Calculated properties

With r2SCAN meta-GGA, we obtain for cubic ordered Hf0.5Ti0.5Ni2 (#216) a plasma frequency ω_p of 2.78 eV, a Fermi velocity v_F (rms) of 2.13 ×10⁵ m/s and an electrical resistivity times electron MFP of 14.4 ×10⁻¹⁶ Ω m².
Calculations on orthorhombic In1 Ru2 Y6 (#71) with r2SCAN meta-GGA yield a heat of formation of -0.40 eV/atom.
Calculations on NiC4O4·4H2O (C2/c) with r2SCAN+U+rVV10 yield a maximum local spin magnetic moment μ_spin within a sphere of 1.74 Bohr magnetons, an avg. spin splitting (VBM − 1 eV to VBM) of 0.051 eV, an average spin splitting within 1 eV above the conduction band minimum of 0.003 eV and an energy of the lowest competing magnetic order relative to the lowest altermagnetic order of -0.1 meV per magnetic atom.
With r2SCAN meta-GGA, we obtain for hexagonal Cu1 Nb5 Sn3 (#193) an interband contribution to ε_2 at 3 eV of 15 and an interband contribution to ε_2 at 5 eV of 10.